Relaxed structures from a DFT study of interstitial H near the interface of amorphous HfO2 on monolayer WS2

They can include metastable forms and reference structures, such as a clean host or a free molecule. Learned potentials proposed many of the starting structures, and made any amorphous part.

A periodic cell (H9Hf46O96S32W16, charge -1), relaxed in r2SCAN+rVV10:
199
Lattice="12.6808 0 0 0 10.9819 0 0 0 19.6542" pbc="T T T"
S 1.397 1.347 1.521
S 7.712 1.347 1.493
S 4.545 1.351 1.528
S 10.912 1.35 1.515
S 6.126 4.09 1.507
S 9.324 4.076 1.498
S 12.504 4.081 1.511
S 1.406 6.833 1.514
S 7.716 6.835 1.488
S 10.912 6.822 1.473
S 4.535 6.851 1.545
S 2.988 9.595 1.52
S 6.133 9.589 1.529
S 9.323 9.602 1.506
S 12.512 9.587 1.48
S 2.972 4.089 1.552
W 9.312 5.921 3.04
W 10.924 8.657 3.03
W 2.969 0.433 3.099
W 6.139 0.435 3.084
W 9.306 0.442 3.058
W 12.491 0.418 3.071
W 1.388 3.169 3.104
W 4.562 3.176 3.099
W 7.726 3.179 3.055
W 10.909 3.183 3.076
W 2.975 5.923 3.106
W 6.144 5.924 3.07
W 12.493 5.919 3.064
W 1.398 8.664 3.069
W 4.561 8.675 3.1
W 7.725 8.662 3.058
S 1.363 1.327 4.648
S 10.882 1.338 4.629
S 7.727 1.358 4.633
S 6.161 4.1 4.638
S 9.31 4.103 4.621
S 12.48 4.107 4.646
S 7.74 6.837 4.62
S 10.888 6.834 4.596
S 9.331 9.559 4.576
S 12.489 9.559 4.61
S 4.56 1.345 4.663
S 2.983 4.091 4.676
S 1.383 6.841 4.65
S 4.578 6.838 4.654
S 2.967 9.578 4.658
S 6.161 9.583 4.655
H 9.03 10.062 6.686
H 11.184 7.393 7.091
O 2.436 1.946 7.199
H 8.962 3.423 7.202
O 12.055 2.537 7.318
O 11.901 10.61 7.288
H 6.3 5.397 7.45
O 12.092 7.454 7.413
O 9.144 10.752 7.35
O 3.578 6.639 7.466
Hf 10.732 1.144 7.564
O 1.536 4.735 7.606
O 6.691 6.28 7.575
O 5.316 3.87 7.776
O 4.288 9.722 7.843
O 8.869 2.825 7.962
O 1.904 9.715 8.005
Hf 3.569 4.771 8.179
Hf 3.092 0.457 8.325
O 5.148 1.062 8.261
Hf 1.047 2.809 8.324
O 11.018 4.889 8.454
O 7.548 8.915 8.499
Hf 12.659 9.237 8.46
Hf 0.068 5.783 8.604
Hf 6.56 2.614 8.708
Hf 3.26 8.117 8.682
Hf 5.969 10.162 8.829
O 1.276 7.468 9.089
O 7.481 0.645 9.226
O 1.002 1.099 9.32
Hf 7.157 6.958 9.335
O 10.682 8.812 9.421
Hf 9.078 10.013 9.41
O 10.47 0.685 9.452
O 2.995 3.211 9.482
O 9.097 6.388 9.452
O 7.378 4.449 9.641
O 5.252 7.98 9.594
Hf 9.519 4.349 9.709
O 0.715 4.24 10.028
O 3.52 5.705 9.977
O 3.13 0.16 10.319
O 0.436 9.657 10.398
O 12.131 6.523 10.453
O 5.915 2.519 10.573
O 11.152 3.187 10.628
O 5.757 10.524 10.746
O 3.024 8.26 10.846
O 8.59 2.62 10.899
O 8.416 8.511 10.859
Hf 10.18 7.33 10.967
Hf 1.138 0.497 11.216
O 6.482 6.239 11.21
Hf 0.875 7.863 11.232
Hf 10.309 1.558 11.325
Hf 2.671 4.053 11.284
O 8.887 10.895 11.316
Hf 7.106 1 11.375
O 10.217 5.321 11.444
Hf 4.547 6.825 11.388
Hf 6.664 4.139 11.719
Hf 12.141 4.692 11.69
Hf 4.009 10.134 11.832
O 4.622 4.547 12.013
O 1.445 5.621 11.97
O 1.727 2.325 12.067
O 11.61 8.249 12.15
O 12.031 0.741 12.235
O 5.215 8.565 12.457
O 2.072 10.275 12.534
Hf 8.258 9.292 12.775
O 4.515 0.607 13.016
O 6.987 2.284 12.954
O 8.221 4.706 13.037
O 9.268 7.401 13.013
O 1.459 7.942 13.106
O 7.065 10.809 13.14
O 9.805 1.739 13.299
O 3.73 6.622 13.3
O 12.288 3.611 13.401
O 2.702 4.092 13.618
O 9.94 9.858 13.552
H 6.178 4.019 13.661
O 12.154 6.18 13.702
Hf 1.761 6.125 14.058
Hf 11.037 7.98 14.088
Hf 11.153 0.405 14.174
Hf 1.318 2.64 14.154
Hf 8.508 3.065 14.281
O 5.98 6.116 14.315
Hf 5.87 0.923 14.399
Hf 4.592 4.558 14.373
Hf 8.028 6.31 14.411
Hf 5.064 7.909 14.369
O 7.225 8.38 14.437
Hf 1.58 9.504 14.427
O 12.222 9.631 14.596
O 1.701 0.593 14.695
O 3.517 9.148 14.901
O 4.716 2.533 15.078
Hf 11.527 4.826 15.223
O 9.979 6.239 15.177
O 12.424 1.797 15.376
O 0.897 4.599 15.358
O 1.318 7.582 15.441
O 7.474 1.845 15.527
O 10.164 3.3 15.475
O 7.853 4.587 15.545
O 3.325 5.812 15.587
O 5.709 10.307 15.613
O 10.147 0.589 15.844
O 9.901 8.771 15.923
O 2.245 2.651 16.122
O 5.229 7.873 16.428
O 11.954 6.577 16.49
O 7.834 6.983 16.516
O 5.277 4.515 16.613
Hf 7.073 8.95 16.615
Hf 1.271 0.775 16.745
O 1.609 9.723 16.703
Hf 3.865 9.551 16.898
Hf 11.201 2.133 17.064
Hf 4.231 2.535 17.053
Hf 10.129 7.16 17.144
O 11.798 4.122 17.203
O 8.057 10.588 17.2
O 3.328 0.586 17.307
Hf 1.213 4.036 17.32
Hf 7.168 5.114 17.333
Hf 0.794 7.772 17.306
O 12.043 0.178 17.449
Hf 10.232 10.231 17.392
Hf 7.726 1.621 17.489
Hf 3.77 6.021 17.485
O 5.783 1.609 17.902
O 1.588 5.965 17.929
O 3.035 7.959 17.862
O 0.543 2.264 18.046
O 11.564 8.516 17.988
O 3.231 4.032 18.081
O 9.718 1.345 18.226
O 7.793 3.489 18.178
O 5.628 9.58 18.156
O 9.146 5.704 18.273
O 8.903 8.559 18.289
O 5.664 6.136 18.541
H 5.802 10.489 18.454
H 9.521 4.896 18.641
H 5.83 6.975 18.987
H 8.774 8.374 19.224

A periodic cell (H9Hf46O96S32W16, charge +1), relaxed in r2SCAN+rVV10:
199
Lattice="12.6808 0 0 0 10.9819 0 0 0 19.6542" pbc="T T T"
S 1.406 1.417 1.513
S 4.555 1.422 1.52
S 7.721 1.416 1.485
S 10.922 1.421 1.511
S 9.335 4.142 1.496
S 12.512 4.147 1.504
S 2.981 4.158 1.543
S 6.138 4.156 1.503
S 1.413 6.901 1.501
S 4.546 6.923 1.536
S 7.726 6.902 1.48
S 10.92 6.887 1.466
S 2.997 9.665 1.508
S 6.142 9.663 1.522
S 9.332 9.671 1.488
S 12.521 9.658 1.469
W 9.314 0.508 3.049
W 9.32 5.989 3.034
W 7.735 8.732 3.046
W 10.931 8.727 3.017
W 2.978 0.503 3.088
W 6.148 0.506 3.076
W 12.5 0.486 3.063
W 1.398 3.238 3.096
W 4.571 3.245 3.091
W 7.736 3.247 3.05
W 10.918 3.251 3.074
W 2.983 5.992 3.093
W 6.153 5.993 3.063
W 12.503 5.987 3.054
W 1.408 8.733 3.055
W 4.57 8.746 3.089
S 1.374 1.395 4.637
S 7.736 1.424 4.625
S 10.889 1.402 4.625
S 6.17 4.17 4.63
S 9.319 4.172 4.618
S 12.492 4.176 4.641
S 1.394 6.91 4.637
S 4.583 6.909 4.644
S 7.748 6.909 4.61
S 10.897 6.905 4.584
S 2.976 9.647 4.646
S 9.34 9.627 4.565
S 12.499 9.625 4.598
S 6.171 9.652 4.644
S 4.568 1.414 4.654
S 2.993 4.162 4.667
H 8.958 10.107 6.69
H 11.302 7.393 6.958
O 2.447 1.977 7.214
H 8.989 3.391 7.152
O 12.054 2.557 7.35
O 11.893 10.637 7.308
H 6.287 5.429 7.4
O 12.155 7.472 7.405
O 9.129 10.774 7.364
Hf 10.713 1.178 7.537
O 3.611 6.625 7.548
O 1.566 4.734 7.624
O 6.652 6.316 7.557
O 5.316 3.862 7.741
O 4.295 9.738 7.848
O 8.921 2.808 7.929
O 1.898 9.707 7.99
Hf 3.586 4.738 8.198
Hf 3.068 0.458 8.303
O 5.134 1.066 8.265
Hf 1.045 2.818 8.337
O 11.044 4.935 8.4
Hf 12.645 9.257 8.443
O 7.521 8.983 8.49
Hf 6.551 2.586 8.643
Hf 0.109 5.803 8.591
Hf 3.264 8.144 8.677
Hf 5.936 10.204 8.892
O 1.307 7.461 9.128
O 7.463 0.672 9.269
O 1.037 1.088 9.317
Hf 7.172 7.054 9.257
O 10.434 0.723 9.445
O 9.086 6.412 9.41
O 10.671 8.834 9.424
Hf 9.075 10.055 9.409
O 3.013 3.192 9.52
O 7.433 4.394 9.548
Hf 9.569 4.382 9.618
O 5.256 8.057 9.635
O 0.72 4.23 10.031
O 3.597 5.627 10.058
O 3.14 0.095 10.306
O 12.125 6.519 10.444
O 0.438 9.655 10.396
O 5.921 2.547 10.521
O 11.132 3.198 10.585
O 5.717 10.625 10.835
Hf 10.162 7.342 10.942
O 3.053 8.244 10.873
O 8.4 8.537 10.852
O 8.555 2.673 11.008
O 6.53 6.231 11.097
Hf 1.138 0.485 11.207
Hf 0.846 7.86 11.225
Hf 10.305 1.574 11.315
Hf 2.73 4.041 11.315
O 8.852 10.927 11.331
Hf 7.106 1.09 11.41
O 10.194 5.325 11.402
Hf 4.613 6.797 11.388
Hf 6.8 4.18 11.535
Hf 12.136 4.692 11.665
Hf 3.973 9.985 11.764
O 1.448 5.582 11.97
O 1.772 2.289 12.084
O 11.594 8.243 12.136
O 12.018 0.755 12.211
O 4.799 4.479 12.152
O 5.279 8.53 12.465
O 2.082 10.249 12.521
Hf 8.205 9.296 12.763
O 6.784 2.448 13.036
O 8.147 4.69 13.036
O 9.233 7.403 12.996
O 1.462 7.922 13.091
O 7.008 10.875 13.148
O 4.327 0.456 13.248
O 9.761 1.699 13.291
O 3.723 6.6 13.257
O 12.28 3.593 13.373
O 9.894 9.837 13.541
O 2.738 4.065 13.608
H 3.475 0.638 13.707
O 12.154 6.17 13.683
Hf 1.752 6.1 14.029
Hf 1.306 2.633 14.139
Hf 11.015 7.965 14.07
Hf 11.129 0.372 14.15
O 5.996 5.983 14.208
Hf 8.524 3.051 14.271
Hf 4.582 4.521 14.42
Hf 8.035 6.299 14.409
Hf 5.05 7.812 14.368
O 7.189 8.343 14.432
Hf 1.587 9.459 14.423
Hf 5.956 0.913 14.522
O 12.231 9.62 14.547
O 1.83 0.587 14.654
O 3.547 9.107 14.875
O 4.753 2.51 15.067
Hf 11.537 4.804 15.204
O 9.979 6.202 15.152
O 12.457 1.722 15.335
O 0.912 4.569 15.326
O 10.18 3.275 15.443
O 1.341 7.548 15.427
O 7.534 1.797 15.542
O 7.812 4.538 15.519
O 3.363 5.758 15.532
O 5.725 10.303 15.685
O 10.163 0.556 15.835
O 9.922 8.729 15.903
O 2.265 2.638 16.101
O 5.235 7.804 16.4
O 11.97 6.54 16.475
O 7.837 6.933 16.492
O 5.278 4.494 16.577
Hf 7.085 8.894 16.65
Hf 1.294 0.75 16.722
O 1.627 9.697 16.66
Hf 3.885 9.521 16.884
Hf 11.223 2.087 17.046
Hf 4.232 2.506 17.073
Hf 10.152 7.125 17.137
O 11.819 4.079 17.168
O 8.076 10.544 17.186
O 3.345 0.557 17.289
Hf 1.223 4.007 17.305
Hf 7.19 5.073 17.339
Hf 0.809 7.742 17.296
O 12.069 0.139 17.416
Hf 10.256 10.193 17.388
Hf 7.756 1.572 17.533
Hf 3.788 5.997 17.477
O 3.044 7.928 17.827
O 5.798 1.592 17.873
O 1.615 5.936 17.889
O 0.562 2.223 18.012
O 11.577 8.485 17.967
O 3.247 4.009 18.07
O 9.753 1.297 18.217
O 7.827 3.449 18.162
O 9.154 5.664 18.238
O 5.639 9.459 18.17
O 8.906 8.515 18.266
O 5.662 6.061 18.524
H 5.828 10.325 18.564
H 9.527 4.888 18.673
H 5.824 6.802 19.12
H 8.773 8.346 19.205

A periodic cell (H9Hf46O96S32W16, charge -1), relaxed in r2SCAN+rVV10:
199
Lattice="12.6808 0 0 0 10.9819 0 0 0 19.6542" pbc="T T T"
S 1.353 1.374 1.521
S 4.503 1.377 1.529
S 7.671 1.374 1.5
S 10.867 1.379 1.523
S 2.927 4.115 1.548
S 6.086 4.117 1.509
S 9.282 4.103 1.506
S 12.458 4.108 1.514
S 1.36 6.861 1.512
S 4.494 6.879 1.544
S 7.675 6.863 1.492
S 10.867 6.85 1.478
S 2.944 9.622 1.521
S 6.09 9.619 1.536
S 9.278 9.632 1.51
S 12.466 9.616 1.483
W 9.269 5.949 3.046
W 10.879 8.686 3.035
W 12.448 0.446 3.074
W 2.925 0.461 3.099
W 6.096 0.464 3.089
W 9.263 0.469 3.067
W 1.345 3.196 3.104
W 4.518 3.203 3.097
W 7.683 3.207 3.061
W 10.866 3.21 3.084
W 2.931 5.949 3.102
W 12.45 5.947 3.066
W 6.1 5.952 3.072
W 1.354 8.692 3.068
W 4.516 8.702 3.101
W 7.681 8.69 3.063
S 1.321 1.355 4.65
S 7.682 1.385 4.64
S 10.842 1.365 4.637
S 6.115 4.128 4.638
S 9.267 4.132 4.628
S 12.441 4.136 4.65
S 1.343 6.867 4.648
S 7.695 6.865 4.622
S 10.846 6.862 4.601
S 9.286 9.586 4.584
S 12.447 9.586 4.613
S 4.515 1.374 4.664
S 2.94 4.117 4.671
S 4.53 6.864 4.656
S 2.923 9.606 4.658
S 6.116 9.61 4.658
H 8.995 10.099 6.712
H 11.208 7.437 7.084
O 2.437 1.924 7.163
H 9.047 3.39 7.163
O 12.059 2.558 7.309
O 11.91 10.626 7.304
H 6.303 5.439 7.433
O 12.121 7.503 7.391
O 9.149 10.788 7.367
O 6.698 6.321 7.549
Hf 10.742 1.167 7.576
O 1.599 4.728 7.567
O 3.638 6.627 7.592
O 5.336 3.871 7.745
O 8.955 2.789 7.922
O 4.316 9.76 7.853
O 1.921 9.721 7.996
Hf 3.603 4.732 8.235
Hf 3.09 0.48 8.332
O 5.159 1.083 8.271
Hf 1.057 2.812 8.312
O 11.005 4.969 8.311
Hf 0.111 5.785 8.549
O 7.55 8.996 8.485
Hf 12.673 9.252 8.461
Hf 6.594 2.599 8.651
Hf 3.287 8.168 8.699
Hf 5.964 10.216 8.895
O 1.323 7.45 9.078
O 7.487 0.692 9.267
O 1.019 1.077 9.302
Hf 7.197 7.067 9.264
O 9.116 6.434 9.419
O 10.691 8.842 9.43
Hf 9.094 10.058 9.432
O 10.466 0.708 9.47
O 2.978 3.127 9.465
O 7.491 4.408 9.531
Hf 9.613 4.401 9.603
O 5.288 8.056 9.623
O 0.607 4.243 9.871
O 3.737 5.504 10.098
O 3.135 0.102 10.328
O 12.146 6.515 10.411
O 0.466 9.625 10.407
O 5.965 2.597 10.51
O 11.128 3.167 10.555
O 5.767 10.609 10.827
O 3.067 8.178 10.859
O 8.432 8.547 10.856
O 8.558 2.675 11.044
Hf 10.197 7.335 10.956
O 6.588 6.257 11.097
Hf 1.139 0.486 11.209
Hf 0.898 7.81 11.216
Hf 10.301 1.573 11.346
O 8.857 10.942 11.33
Hf 7.094 1.105 11.445
Hf 2.989 3.812 11.378
O 10.255 5.311 11.388
Hf 4.638 6.786 11.412
Hf 6.864 4.206 11.544
Hf 12.223 4.642 11.614
Hf 4.014 10.064 11.842
O 1.512 2.376 12.043
H 3.949 2.389 11.951
O 1.451 5.542 11.973
O 11.627 8.216 12.145
O 11.991 0.699 12.215
O 4.926 4.61 12.238
O 5.307 8.53 12.468
O 2.071 10.258 12.526
Hf 8.23 9.307 12.773
O 6.787 2.476 13.044
O 9.25 7.395 13.003
O 8.174 4.702 13.066
O 1.478 7.922 13.09
O 4.486 0.339 13.228
O 7.153 10.927 13.207
O 9.792 1.713 13.329
O 3.739 6.628 13.293
O 12.227 3.629 13.404
O 9.93 9.833 13.537
O 2.761 4.043 13.634
O 12.181 6.201 13.743
Hf 1.761 6.087 14.006
Hf 1.285 2.639 14.127
Hf 11.038 7.95 14.075
Hf 11.16 0.36 14.165
Hf 8.513 3.03 14.3
O 6.008 6.021 14.287
Hf 4.608 4.517 14.428
Hf 8.045 6.306 14.428
Hf 5.067 7.846 14.374
O 7.22 8.359 14.45
Hf 1.599 9.474 14.415
Hf 5.862 0.879 14.47
O 12.233 9.589 14.588
O 1.676 0.572 14.676
O 3.541 9.099 14.903
O 4.785 2.543 15.111
Hf 11.54 4.797 15.202
O 9.985 6.205 15.173
O 0.916 4.556 15.325
O 12.417 1.792 15.358
O 1.371 7.54 15.431
O 10.15 3.289 15.501
O 7.809 4.546 15.54
O 7.52 1.803 15.557
O 3.359 5.716 15.555
O 5.726 10.276 15.701
O 10.163 0.549 15.842
O 9.903 8.737 15.924
O 2.272 2.618 16.11
O 5.24 7.802 16.422
O 11.979 6.545 16.489
O 7.847 6.944 16.522
O 5.292 4.507 16.637
Hf 7.091 8.908 16.645
Hf 1.287 0.75 16.724
O 1.637 9.696 16.687
Hf 3.888 9.518 16.893
Hf 11.216 2.11 17.055
Hf 4.237 2.5 17.085
Hf 10.162 7.131 17.145
O 11.826 4.096 17.186
O 8.073 10.547 17.236
O 3.349 0.555 17.301
Hf 1.234 4.003 17.295
Hf 0.825 7.739 17.282
O 12.067 0.153 17.431
Hf 7.19 5.084 17.354
Hf 10.257 10.201 17.39
Hf 7.746 1.584 17.517
Hf 3.798 5.99 17.478
O 5.796 1.587 17.916
O 1.624 5.93 17.899
O 3.057 7.924 17.853
O 0.563 2.236 18.03
O 11.59 8.495 17.973
O 3.25 4 18.091
O 9.743 1.314 18.228
O 7.811 3.458 18.194
O 5.646 9.467 18.192
O 9.176 5.667 18.263
O 8.933 8.514 18.299
H 5.838 10.354 18.537
H 9.555 4.864 18.636
O 5.673 6.106 18.559
H 5.831 6.947 19.005
H 8.809 8.336 19.235

A periodic cell (H9Hf46O96S32W16, net moment 1 μB), relaxed in r2SCAN+rVV10:
199
Lattice="12.6808 0 0 0 10.9819 0 0 0 19.6542" pbc="T T T"
S 1.331 1.438 1.526
S 4.486 1.442 1.528
S 7.657 1.437 1.506
S 10.849 1.444 1.536
S 6.071 4.176 1.516
S 9.265 4.163 1.518
S 12.436 4.169 1.526
S 1.338 6.921 1.518
S 4.476 6.942 1.544
S 7.657 6.922 1.494
S 10.848 6.909 1.487
S 2.923 9.685 1.519
S 6.072 9.684 1.53
S 9.261 9.698 1.509
S 12.445 9.679 1.487
S 2.908 4.179 1.553
W 10.858 8.749 3.038
W 2.907 0.525 3.097
W 6.079 0.525 3.088
W 9.245 0.531 3.076
W 12.429 0.508 3.082
W 1.327 3.26 3.11
W 4.501 3.266 3.099
W 7.664 3.268 3.071
W 10.847 3.272 3.1
W 2.914 6.013 3.105
W 6.081 6.015 3.075
W 9.249 6.011 3.054
W 12.43 6.009 3.076
W 1.335 8.755 3.07
W 4.499 8.767 3.098
W 7.662 8.754 3.058
S 7.661 1.444 4.647
S 6.094 4.193 4.643
S 9.245 4.194 4.64
S 7.672 6.932 4.624
S 10.825 6.927 4.607
S 9.263 9.645 4.585
S 12.428 9.645 4.617
S 1.306 1.417 4.651
S 4.498 1.434 4.662
S 10.826 1.423 4.656
S 2.925 4.181 4.676
S 12.425 4.196 4.664
S 1.327 6.932 4.653
S 4.512 6.932 4.657
S 2.906 9.67 4.654
S 6.098 9.671 4.654
H 8.878 10.119 6.731
H 11.218 7.295 7.084
O 2.475 1.898 7.171
H 9.045 3.357 7.166
O 12.119 7.395 7.417
O 11.943 10.616 7.373
O 9.158 10.755 7.395
O 12.134 2.486 7.52
H 6.326 5.391 7.462
Hf 10.742 1.151 7.601
O 1.621 4.633 7.641
O 6.682 6.288 7.59
O 3.633 6.592 7.592
O 4.381 9.607 7.642
O 5.347 3.838 7.753
O 8.984 2.768 7.938
O 1.902 9.625 7.929
Hf 3.135 0.311 8.138
O 5.177 1.033 8.15
Hf 3.632 4.717 8.232
Hf 1.18 2.722 8.422
O 11.035 4.913 8.365
O 7.468 9.007 8.505
Hf 12.64 9.165 8.454
Hf 0.137 5.709 8.584
Hf 6.569 2.534 8.671
Hf 3.302 8.149 8.686
Hf 5.851 10.208 8.946
O 1.325 7.396 9.088
O 7.441 0.672 9.295
Hf 7.174 7.086 9.275
O 1.417 0.972 9.437
O 9.084 6.386 9.41
O 10.665 8.824 9.417
Hf 9.029 10.05 9.438
O 10.441 0.693 9.49
O 3.064 3.148 9.542
O 7.468 4.316 9.557
Hf 9.587 4.374 9.608
O 5.242 8.001 9.654
O 0.707 4.172 10.015
O 3.766 10.606 9.955
O 3.62 5.538 10.104
O 12.144 6.463 10.419
O 0.475 9.592 10.399
O 5.902 2.512 10.543
O 11.114 3.156 10.599
O 8.426 8.503 10.837
Hf 10.177 7.325 10.934
O 3.046 8.127 10.89
O 6.097 10.32 10.963
O 8.514 2.642 11.087
O 6.546 6.2 11.087
Hf 0.907 7.762 11.197
Hf 1.022 0.424 11.306
Hf 10.23 1.564 11.356
Hf 2.809 3.946 11.361
O 10.215 5.302 11.397
Hf 4.605 6.75 11.398
O 8.836 10.918 11.35
Hf 7.039 1.058 11.512
Hf 6.828 4.157 11.551
Hf 12.151 4.64 11.659
Hf 4.158 9.99 11.78
O 1.456 5.537 11.978
H 3.97 2.104 12.076
O 1.597 2.291 12.079
O 11.611 8.191 12.125
O 11.943 0.679 12.228
O 4.826 4.496 12.194
O 2.216 10.333 12.445
O 5.293 8.46 12.514
Hf 8.17 9.292 12.747
O 4.718 0.624 12.834
O 9.219 7.395 12.996
O 6.77 2.511 13.086
O 8.162 4.698 13.059
O 1.472 7.949 13.071
O 9.775 1.714 13.347
O 3.701 6.565 13.274
O 7.243 10.956 13.339
O 12.233 3.595 13.409
O 9.893 9.801 13.527
O 2.727 4.02 13.63
O 12.169 6.168 13.701
Hf 1.735 6.096 14.027
Hf 11.012 7.952 14.051
Hf 11.082 0.333 14.194
Hf 1.267 2.617 14.156
O 5.989 5.958 14.238
Hf 8.49 3.045 14.306
Hf 4.573 4.495 14.43
Hf 8.028 6.303 14.418
Hf 5.012 7.757 14.397
O 7.161 8.334 14.444
Hf 1.6 9.483 14.393
Hf 5.866 0.913 14.473
O 12.228 9.594 14.543
O 1.689 0.571 14.65
O 3.547 9.13 14.85
O 4.704 2.509 15.101
Hf 11.521 4.799 15.211
O 9.971 6.209 15.157
O 0.901 4.566 15.34
O 12.396 1.75 15.368
O 1.359 7.558 15.412
O 10.144 3.286 15.503
O 7.807 4.554 15.545
O 3.36 5.753 15.54
O 7.458 1.828 15.568
O 5.667 10.31 15.68
O 10.11 0.553 15.863
O 9.899 8.747 15.925
O 2.226 2.613 16.121
O 5.211 7.802 16.42
O 11.966 6.555 16.459
O 7.822 6.952 16.514
O 5.265 4.49 16.61
Hf 7.057 8.912 16.621
O 1.615 9.697 16.642
Hf 1.244 0.743 16.724
Hf 3.864 9.533 16.876
Hf 11.182 2.107 17.066
Hf 4.204 2.492 17.096
Hf 10.146 7.137 17.137
O 11.8 4.1 17.191
O 8.035 10.543 17.221
O 3.309 0.553 17.304
Hf 1.199 4 17.315
Hf 0.8 7.745 17.277
O 12.034 0.137 17.428
Hf 7.171 5.084 17.354
Hf 10.22 10.197 17.417
Hf 7.711 1.58 17.532
Hf 3.768 5.994 17.485
O 3.025 7.932 17.827
O 5.762 1.589 17.927
O 1.599 5.936 17.89
O 0.52 2.225 18.032
O 11.579 8.482 17.975
O 3.22 4.003 18.083
O 9.714 1.302 18.237
O 7.793 3.456 18.185
O 9.147 5.673 18.248
O 5.611 9.475 18.165
O 8.924 8.52 18.299
O 5.638 6.084 18.546
H 5.804 10.351 18.534
H 9.527 4.888 18.658
H 5.801 6.883 19.062
H 8.793 8.32 19.231
